We ran phonons alone in PBEsol, at 300 K on La3CuCl3 (Pm-3m) and found that its mean free path of electrons at 300 K is 2.1 nm. When rhombohedral nickel(II) telluride (R3̄m) is calculated with r2SCAN+rVV10, the highest plasma frequency of any direction is 5.98 eV and the difference between the highest and the lowest plasma frequency is 1.66 eV. When trigonal Li₃CoF₅ (P3) is calculated with harmonic phonons (r2SCAN+U, with PBEsol+U's Born charges), the lowest optical phonon at Γ (negative if imaginary) by r2SCAN+U is 90 cm⁻¹, the highest phonon at Γ without the LO shift by r2SCAN+U is 617 cm⁻¹, the lowest phonon among the waves that double the cell (negative if imaginary) by r2SCAN+U is 47 cm⁻¹, the most imaginary phonon (negative, or 0 if there is none) by r2SCAN+U is 0 cm⁻¹, the top of the phonon spectrum by r2SCAN+U is 637 cm⁻¹ and the mean phonon frequency by r2SCAN+U is 303 cm⁻¹. When orthorhombic ZrSnS₃ (Pnma) is calculated with r2SCAN+rVV10, the hole mass in the heaviest direction is 1.36 mₑ, the holes' distance to the next band at their edge is 0.39 eV, the electrons' least distance to the next band, among the states near their edge is 0.00 eV, the holes' least distance to the next band, among the states near their edge is 0.13 eV, the distance from the electrons' edge to the other spin's is 0.00 eV and the distance from the holes' edge to the other spin's is 0.00 eV. We ran HSE06 on tetragonal TlCuBe₂Te₄ (I4̄2m) and found that its theoretical band gap is 0.62 eV. When orthorhombic PtGaGe (Pnma) is calculated with PBEsol, the volume is 17.6 Å³/atom. We ran r2SCAN+U on monoclinic Pb₂FeVO₆ (Cm) and found that its volume is 13.2 Å³/atom. When rhombohedral KAuZn₂ (R3̄m) is calculated with PBEsol, the resistivity at 300 K of a square wire 8 nm wide is 19.2 μΩ cm.